DFT results

compound; case; theory; remark; common logarithm of the preexponential factor A in s⁻¹ (T = 900 °C, zero-point contribution included)
methylated silica glass (SiCOH) with equal numbers of methyl groups and Si atoms (simulation cell Si22C22O33H66); reaction Si-CH3 + H2S → Si-SH + CH4 of one molecule with one Si-CH3 bond, scission of one 1.85 Å bond chosen for its low-energy product, with 2 O and 2 C around the attacked silicon and 3 H and 1 Si around the leaving carbon, whose other bonds lie 111°, 111° and 112° from it; transition-state theory on r²SCAN+rVV10; "not checked against measurements; the glass is a bond-switching model; no tunnelling or back reaction"; 13.0
B- and P-doped silica glass with B:P:Si = 3:2:14 (simulated as Si28B6P4O75); reaction B-O + CH3OH → B-OCH3 + H-O of one molecule with one B-O bond, local geometry of one site picked for a low-energy final state: 1.35 Å bond from the attacked B (3 O ligands) to the leaving O (bound to 1 B and 1 Si, 155° apart); transition-state theory on r²SCAN+rVV10; "not checked against measurements; the glass is a bond-switching model; a higher saddle may lie on the way; no tunnelling or back reaction"; 13.7